Calculated properties

Task: estimate the r²SCAN+rVV10 result for the band of the O-H stretch of weakly hydrogen-bonded OH bonded to Si (the higher in wavenumber of 2 such; 2 modes per cell) at the reacting site before the step O-H* + Hf(MeCp)2Me(OMe) → O-Hf(MeCp)2(OMe)* + CH4 on α-cristobalite SiO2(101) surface with 4.9 single silanol groups per nm² (1.6 nm² per periodic cell) (remark: not checked against measurements).
Answer: IR intensity per cell from the dynamic dipole normal to the surface 8.9 km/mol

Q: What does RPBE//rev-vdW-DF2 give for the reaction Ru(tmm)(CO)3(g) + 11 H2O(g) → Ru(s) + 7 CO2(g) + 14 H2(g) (tmm: trimethylenemethane) (remark: this method missed its lab check, putting depositions too far uphill)?
A: The electronic energy of reaction is 3.33 eV, the reaction Gibbs energy at 200 °C with all gaseous species at partial pressures of 1 bar is -3.52 eV, the reaction Gibbs energy at 300 °C with all gaseous species at partial pressures of 1 bar is -4.44 eV and the reaction Gibbs energy at 400 °C with all gaseous species at partial pressures of 1 bar is -5.40 eV.

Task: estimate the DFT (r2SCAN) result for a C_N center in AlN (q = +5, C displaced from the lattice site on relaxation, similar to a vacancy–interstitial complex).
Answer: on-site spring constant k_min of carbon in the most compliant direction 4.0 eV/Å², C self-force constant in the principal direction of intermediate stiffness 6.8 eV/Å² and largest eigenvalue of the on-site force-constant matrix of C 92.2 eV/Å²

Task: estimate the HSE06 on r²SCAN geometries result for an O atom (bonded to 1 In, 2 Ga and 1 Zn; 2.79 Å from the defect) at an O vacancy holding one H (charge -1; as H on metal; the missing O was bonded to 1 In, 1 Ga and 2 Zn; nearest metals Zn at 1.6 Å, Ga at 1.7 Å, Zn at 2.0 Å, In at 2.6 Å and Zn at 3.2 Å) in amorphous 4:2:3 indium-gallium-zinc oxide (remark: such values missed their lab check; a learned potential made the glass; it may ionize in a larger cell; metals trap two of the electrons, and in HSE06 such forms are almost never as stable as charge +1).
Answer: C_Q (e²qQ/h) of ¹⁷O -1.95 MHz

Q: What does ωB97X-D3(BJ) give for the reactant complex of the gas-phase ligand exchange ZrHCl3 + BH3 → ZrH2Cl2 + BH2Cl (singlet)?
A: The distance between the B and Cl atoms that become bonded in the reaction is 3.76 angstrom and the Mayer bond order (MBO) of the B–Cl bond created during the reaction is 0.00.

Task: estimate the RPBE result for Re diffusion in bulk bcc Mo (remark: the same calculation in r2SCAN missed its lab check).
Answer: relative stability of substitutional Re (energy above the lowest-energy Re state there) 0.00 eV and E(Re_Mo + V_Mo pair) − E(most stable Re state there) 2.60 eV

Task: estimate the r²SCAN ΔSCF on r²SCAN+rVV10 geometries result for a Si atom (in C3H9Si; bonded to 3 C, and to O of the surface) of reacted SiMe3Cl (split into C3H9Si (on O) and Cl (on Al)) on hydroxyl-covered α-Al2O3(1-102) bearing 4.1 bridging and 4.1 terminal OH per nm² (adsorption density 0.82 nm⁻²) (remark: not checked against measurements; other products may be lower).
Answer: Si 2p3/2 binding energy shift relative to Si bonded to 3 C and one Cl in gas-phase SiMe3Cl -0.60 eV, initial-state component of the Si 2p3/2 core-level shift (CLS) with respect to Si bonded to 3 C and Cl in the free SiMe3Cl molecule 0.14 eV and final-state (screening) part of the Si 2p3/2 shift relative to Si bonded to 3 C and Cl in gaseous SiMe3Cl -0.74 eV

Task: estimate the r²SCAN ΔSCF on r²SCAN+rVV10 geometries result for a C atom (in C8H13Pt; bonded to 3 H and Pt; C-Pt 2.01 Å) of reacted Pt(MeCp)Me3 (split into C8H13Pt (on Ge and Si) and CH3 (on Si)) on pristine Si0.5Ge0.5(100) with buckled dimers in a p(2×2) arrangement (adsorption density 0.82 nm⁻²) (remark: its lab check passed, but had no case like this; one random arrangement of the alloy; other products may be lower; less sure, as electrons probably drifted into a level that the hole pulls down).
Answer: binding energy Eb of the carbon 1s level with respect to the vacuum level of the surface without adsorbates (calibrated to one measured line) 289.46 eV